Q: What does r2SCAN meta-GGA give for Ra3CdTa2O9 (P-3m1)?
A: The mean Bader charge (Ra) is 1.63 e, the mean Bader charge (Cd) is 1.34 e, the mean Bader charge (Ta) is 2.95 e and the mean Bader charge (O) is -1.35 e.

Task: estimate the r2SCAN+rVV10 result for La8Sb4AsTe3 (R-3m).
Answer: mean Bader charge (La) 1.58 e, mean Bader charge (Sb) -1.67 e, mean Bader charge (As) -1.77 e and mean Bader charge (Te) -1.38 e